Calculations on Ti2Co4Al3 (P-3m1) with vdW-DF-cx+SOC yield a net spin moment of 0.17 μB per atom.
Calculations on RuCo₄Si₅ (Cmmm) with LDA (VWN) yield a net spin moment of 0.12 μB per atom.
When Mn3Ge (D0_22, I4/mmm) is measured, the saturation moment per atom is 0.23 μB (298 K, composition Mn3.4Ge). Calculations on Mn3Ge (P63/mmc) with r2SCAN yield a net spin moment of 2.61 μB per atom.
With rVV10, we obtain for FeCo₄Pd (P6/mmm) a net spin moment of 1.63 μB per atom.
Calculations on SnB2VO6 (R-3) (-2.4% uniaxial strain along [0001]) with PBEsol+U yield a net spin moment of 0.10 μB per atom.
With optB86b-vdW, we obtain for Fe₂PdPtTe₈ (C2/m) a net spin moment of 0.13 μB per atom.
With r2SCAN, we obtain for Fe₁₀InSn (C2/m) a net spin moment of 2.20 μB per atom.
With v2-sregTM, we obtain for Mn₂PtPdNi₂ (P4/mmm) a net spin moment of 1.61 μB per atom.
With optB88-vdW, we obtain for Co₃Pd₂Pt₃ (P3m1) a net spin moment of 0.90 μB per atom.
In the lab, unstrained MnCo2Ge (Fm-3m) shows a saturation moment per atom of 1.33 μB (bulk). With MS-PBEl, we obtain for full-Heusler MnCo₂Ge (under biaxial strain of -1.5% in the (001) plane) a net spin moment of 1.25 μB per atom.
With r2SCAN, we obtain for Pt2Ni (Immm) (spins alternating (001) planes) a net spin moment of 0.00 μB per atom.
With PBEsol, we obtain for ZnNiN (P4/mmm) (keeping the MgNiN lattice) a net spin moment of 0.00 μB per atom.
With r2SCAN, we obtain for Fe₂PtNi₅ (Cmmm) a net spin moment of 1.30 μB per atom.
Calculations on Gd₃Si₂P₄ (C2/c) with PBE+U yield a net spin moment of 2.43 μB per atom.
Calculations on Zr₃Ti₂VCu₂ (C2) with r2SCAN yield a net spin moment of 0.19 μB per atom.
With PBEsol, we obtain for RuPd₃Co₂Si₃ (Amm2) a net spin moment of 0.13 μB per atom.
With HSE06, we obtain for K2MnI6 (Fm-3m) a net spin moment of 0.34 μB per atom.
Calculations on PbCo2F6 (P-31m) with HSE06 yield a net spin moment of 0.67 μB per atom.
With r2SCAN, we obtain for C₁₆Co₂F₂₄Se₈ (P-1) a net spin moment of 0.04 μB per atom.
Calculations on C20H16Br4FeS8Se8 (P-1) (-1% uniaxial strain along [010]) with SOGGA yield a net spin moment of 0.08 μB per atom.
Calculations on Fe₃PtO (Pm-3m) (parallel spins) with vdW-DF2 yield a net spin moment of 1.63 μB per atom.
With r2SCAN, we obtain for InMnGaCl₆ (P312) (antiferromagnetic order between adjacent (0001) planes) a net spin moment of 0.00 μB per atom.
Calculations on iron monostannide (FeSn) (P6/mmm) with PBEsol+SOC yield a net spin moment of 0.85 μB per atom.
With BLYP+U, we obtain for MnAl₂TiO₆ (R3) (under biaxial strain of +1% in the (0001) plane) (remark: not the ground state) a net spin moment of 0.50 μB per atom.